Tl2HgHfSe4 in C2/c
functional: DFT-r2SCAN
density: 8.20 g/cm³
energy above competing phases: 45 meV/atom
cohesive energy: 3.44 eV/atom